Computed values

When Pt(Cu) in Pd5CuIn2 (Pbam) (substitution level 1/4) is calculated with HSEsol, the average DOS within approximately ±0.4 eV of the Fermi level is 0.292 states/eV per atom. When V(Fe)^0 in TaFe2Pb3O9 (P-3m1) (simulation box of 30 atoms) is calculated with r2SCAN, the average outward breathing displacement of the defect's nearest neighbours is 0.188 Å and the greatest distance moved by any host atom is 0.836 Å. When Pt(Co) in VIrCo (P63/mmc) (substitution level 1/12) is calculated with vdW-DF3-opt1, the average DOS within approximately ±0.4 eV of the Fermi level is 0.786 states/eV per atom. We ran PBEsol on Sn(B) in AlBAs2 (P-4m2) (substitution level 1/8) and found that its calculated largest eigenvalue gap in the neighborhood of the Fermi level is 0.361 eV and its calculated electronic gap between occupied and empty levels is 0.000 eV. When the (100) BaAl2Ge2 surface (I4/mmm) (film thickness 4.3 Å) is calculated with vdW-DF2, the calculated band gap is 0.00 eV. When Zr4AsN3 (Pm-3m) is calculated with PBEsol, the bulk elastic modulus is 204 GPa. We ran HSE06 on a neutral Ni vacancy (site 3 of 3) in La2Ni4GaSi3 (P-4m2) (30-atom cell, from the pure elements) (remark: doubtful: it includes the strain energy of another functional's geometry) and found that its E_form is 1.37 eV. When CaPdPtGe2 (I-4m2) is calculated with LDA, the calculated band gap is 0.00 eV.